First-principles data

DFT-PBEsol gives Al3 Nd1 Pt1 (space group #107) (species: Mg, start: crystal) (remark: the crystal is unstable) an energy given off on taking up solid Mg of 0.09 eV per Mg atom.